Ni2PbAs (Pnma) / DFT-PBE / net magnetic moment: 0.0 μB/atom
TaTiRu2Co2 (Imm2), -1.5% biaxial strain in the (010) plane / DFT-r2SCAN / volume: 13 Å³/atom
NiO$_{3}$Sb (R3, No. 146) / DFT-PBE (remark: without LO-TO splitting) / highest zone-center phonon frequency: 538 cm-1
Al$_{2}$HfMgO$_{6}$ (Pmma, No. 51), Pmma-ordered, unlike-pair fraction 33% / PBE0@PBE / calculated band gap: 5.5 eV